Calculated properties

| formula | system | functional | remark | ν̃_harm [cm⁻¹] |
|---|---|---|---|---|
| α-cristobalite SiO2(101) with 4.9 single silanols per nm² | band of the O-H stretch of hydrogen-bonded OH bonded to Si (one mode per cell) at the reacting site after the step O-HfI3* + H2S → O-HfI2(SH)* + HI (earlier: HfI4 binds at O-H and loses I as HI), 1.6 nm² cell | rev-vdW-DF2 | such values missed their lab check in r2SCAN+rVV10; the product may have lower forms | 3277 |